Calculations on the (100) surface of ZrHfO4 (space group I-4m2) (4.0 Å film) with PET-OMat-S (machine-learned potential) yield a specific surface energy of 0.82 J/m².